DFT results

Formula  Symmetry  Method  Result
K<sub>2</sub>BaO<sub>2</sub>  P-3m1  r2SCAN+rVV10  m<sub>e</sub>* 0.46 m₀
CsNiPu2Se4  Cmcm  r2SCAN+rVV10  abs(C<sub>Q</sub>) for Ni 34.4 MHz; highest Ni NQR frequency 19.4 MHz
FeGa<sub>2</sub>VO<sub>6</sub>  C2/c  r2SCAN+U  mean combined spin moment of each Fe atom and the polarization it induces 4 μ_B; mean combined spin moment of each V atom and the polarization it induces 1 μ_B
La2Pt4InSi3  P-4m2  DFT (r2SCAN)  Pt–Si nearest-neighbor distance 2.39 angstrom; Pt–In nearest-neighbor distance 2.64 angstrom; La–Pt nearest-neighbor distance 3.27 angstrom
MgPt<sub>3</sub>Cu<sub>2</sub>  Cmmm  DFT (r2SCAN)  avg. Bader vol. (Mg) 5.0 Å3; avg. Bader vol. (Pt) 19.5 Å3; avg. Bader vol. (Cu) 10.6 Å3
Bi3CmS6  P21/m  r2SCAN+rVV10  6s orbital population per Bi atom (occupied states) 1.9; barycentre of the filled part of the Bi 6s band referenced to the valence band edge E<sub>v</sub> -10.08 eV; 6p orbital population per Bi atom (occupied states) 2.2; Cm 6d orbital occupancy per atom 1.9; Cm 5f orbital occupancy per atom 7.1; ε_5f − E<sub>VBM</sub> (Cm, occupied states) -2.64 eV
VFeCoZn  F-43m  DFT (r2SCAN)  3d orbital population per Zn atom (occupied states) 9.9; E<sub>F</sub>-referenced center of mass of the occupied Zn 3d partial DOS -7.24 eV
Y<sub>2</sub>O<sub>2</sub>Se (yttrium oxyselenide)  P-3m1  DFT (r2SCAN)  EFG tensor eigenvalue V<sub>zz</sub> for Se 6.41 ×10²¹ V/m²; Se quadrupolar asymmetry parameter η<sub>Q</sub> 0.00
K<sub>3</sub>V<sub>5</sub>O<sub>14</sub> (potassium pentavanadate)  P31m  hybrid DFT (HSE06)  calculated VBM–CBM gap 3.53 eV
Ca<sub>4</sub>ZnGa  P4/mmm  DFT (r2SCAN)  formation energy from the elements -0.27 eV/atom
Zr5Zn2  C2/c  DFT (r2SCAN)  ε<sub>2</sub> at 0.5 eV excluding the intraband (Drude) term 71; ε<sub>2</sub> at 0.75 eV excluding the intraband (Drude) term 53; ε<sub>2</sub> at 1 eV excluding the intraband (Drude) term 48; ε<sub>2</sub> at 1.25 eV excluding the intraband (Drude) term 39; ε<sub>2</sub> at 1.5 eV excluding the intraband (Drude) term 33; ε<sub>2</sub> at 2 eV excluding the intraband (Drude) term 26
Nb<sub>5</sub>Mo<sub>4</sub>  I4/mmm  DFT (r2SCAN)  lightness in the CIE L*a*b* color space 81; CIELAB red-green coordinate a* 1; b* (CIELAB color) -2; chroma C* 2